## YbSi in Cmcm, +0.8% uniaxial strain along [100]
DFT-r2SCAN results
longest Si bond length in the first coordination shell: 2.423 Å
mean transverse strain ε_trans: -0.208 %

## MoPt2Si3 in Pmc2_1, orthorhombic, +2% uniaxial strain along [100]
DFT-r2SCAN results
longest Si bond length in the first coordination shell: 2.746 Å
mean transverse strain ε_trans: -0.596 %

## NaAlSi2O6 jadeite, -1.5% biaxial strain in the (001) plane
DFT-r2SCAN results
longest Si bond length in the first coordination shell: 1.641 Å
relative change in the (001) interplanar spacing: 0.750 %

## Sn3Si5 in Cmm2, orthorhombic
DFT-PBEsol results
longest Si bond length in the first coordination shell: 2.588 Å

## TiTaSi2 in Immm, orthorhombic, +1% biaxial strain in the (010) plane
DFT-PBE results
longest Si bond length in the first coordination shell: 2.971 Å
relative change in the (010) interplanar spacing: -0.871 %

## YScSi2O7 in C2, monoclinic, +0.8% biaxial strain in the (100) plane
DFT-PBEsol results
longest Si bond length in the first coordination shell: 1.652 Å
relative change in the (100) interplanar spacing: -0.683 %

## WTi3Si4 in Pmm2, orthorhombic, -1% uniaxial strain along [001]
DFT-r2SCAN results
longest Si bond length in the first coordination shell: 3.025 Å
mean transverse strain ε_trans: 0.348 %

## HfSnSi2O8 in Pm, monoclinic, +1% biaxial strain in the (001) plane
DFT-PBEsol results
longest Si bond length in the first coordination shell: 1.923 Å
relative change in the (001) interplanar spacing: -1.069 %

## GeSiN2O in Cc, -3% biaxial strain in the (010) plane
DFT-PBEsol results
longest Si bond length in the first coordination shell: 1.727 Å
relative change in the (010) interplanar spacing: 1.353 %

## IrPtSi2 in P2_1/m, monoclinic, -1.2% biaxial strain in the (001) plane
DFT-PBE results
longest Si bond length in the first coordination shell: 2.707 Å
relative change in the (001) interplanar spacing: 1.037 %

## ScNbSi2 in Pmn2_1, orthorhombic, -1.2% biaxial strain in the (010) plane
DFT-PBEsol results
longest Si bond length in the first coordination shell: 2.937 Å
relative change in the (010) interplanar spacing: 1.049 %

## Ir2CoNi5Si8 in Pm, monoclinic, +1.5% biaxial strain in the (001) plane
DFT-PBE results
longest Si bond length in the first coordination shell: 2.757 Å
relative change in the (001) interplanar spacing: -1.432 %

## SiO2 in Fddd, orthorhombic, -0.5% biaxial strain in the (001) plane
DFT-PBEsol results
longest Si bond length in the first coordination shell: 1.626 Å
relative change in the (001) interplanar spacing: 0.583 %

## GeSiO4 in Cmmm
DFT-PBE results
longest Si bond length in the first coordination shell: 1.820 Å

## W2MoSi6 in C222, orthorhombic, +1.6% uniaxial strain along [100]
DFT-PBE results
longest Si bond length in the first coordination shell: 2.725 Å
mean transverse strain ε_trans: -0.293 %

## TiSi in Cmmm, orthorhombic, +1% biaxial strain in the (010) plane
DFT-PBEsol results
longest Si bond length in the first coordination shell: 2.792 Å
relative change in the (010) interplanar spacing: -1.337 %

## Si2GeO6 in C222, orthorhombic, +2% biaxial strain in the (001) plane
DFT (LDA) results
longest Si bond length in the first coordination shell: 1.616 Å
relative change in the (001) interplanar spacing: -2.588 %

## SnSi3O8 in C2, monoclinic, -0.5% uniaxial strain along [001]
DFT (LDA) results
longest Si bond length in the first coordination shell: 1.630 Å
mean transverse strain ε_trans: 0.011 %

## SiSn in Pmma, orthorhombic, -3% uniaxial strain along [010]
DFT (LDA) results
longest Si bond length in the first coordination shell: 2.552 Å
mean transverse strain ε_trans: 0.765 %

## Pt5RuGe2Si in Pm, -2% biaxial strain in the (100) plane
DFT-PBE results
longest Si bond length in the first coordination shell: 2.593 Å
relative change in the (100) interplanar spacing: 2.994 %

## ZrTiSi2 in Pmn2_1, orthorhombic, -1.5% biaxial strain in the (001) plane
DFT-PBE results
longest Si bond length in the first coordination shell: 2.933 Å
relative change in the (001) interplanar spacing: 0.784 %

## NaSi in C2/c, monoclinic, +1.6% biaxial strain in the (001) plane
DFT-PBEsol results
longest Si bond length in the first coordination shell: 2.481 Å
relative change in the (001) interplanar spacing: -1.308 %

## GeSi5N8 in Pm, +0.5% biaxial strain in the (010) plane
DFT-PBEsol results
longest Si bond length in the first coordination shell: 1.763 Å
relative change in the (010) interplanar spacing: -0.209 %

## Ge2Si3 in Imm2, +1% uniaxial strain along [001]
DFT-r2SCAN results
longest Si bond length in the first coordination shell: 2.404 Å
mean transverse strain ε_trans: -0.253 %

## PdNiGeSi in Pmc2_1, orthorhombic, -2.4% uniaxial strain along [100]
DFT (LDA) results
longest Si bond length in the first coordination shell: 2.411 Å
mean transverse strain ε_trans: 0.997 %

## SnGe4Si7 in Cm, monoclinic, +1.5% uniaxial strain along [010]
DFT-r2SCAN results
longest Si bond length in the first coordination shell: 2.541 Å
mean transverse strain ε_trans: -0.293 %

## Ti2SiGe in P2/m, monoclinic, +1.5% biaxial strain in the (001) plane
DFT-PBEsol results
longest Si bond length in the first coordination shell: 2.905 Å
relative change in the (001) interplanar spacing: -1.067 %

## VPt2Si3 in Pmc2_1, orthorhombic, +2% biaxial strain in the (001) plane
DFT-r2SCAN results
longest Si bond length in the first coordination shell: 3.035 Å
relative change in the (001) interplanar spacing: -1.201 %

## HfPtSi2 in Pmn2_1, orthorhombic, +1.5% biaxial strain in the (100) plane
DFT-PBE results
longest Si bond length in the first coordination shell: 2.930 Å
relative change in the (100) interplanar spacing: -1.643 %

## Sr2PdZnSi6 in Cm, monoclinic, at 20 GPa
DFT-PBE results
longest Si bond length in the first coordination shell: 2.410 Å
(V − V0)/V0: -16.15 %

## BaCaSi4 in P2/m, monoclinic, +2% uniaxial strain along [010]
DFT-PBE results
longest Si bond length in the first coordination shell: 2.476 Å
mean transverse strain ε_trans: -0.654 %

## PtNiSi2 in Pmn2_1, orthorhombic, -0.8% biaxial strain in the (001) plane
DFT (LDA) results
longest Si bond length in the first coordination shell: 2.710 Å
relative change in the (001) interplanar spacing: 0.858 %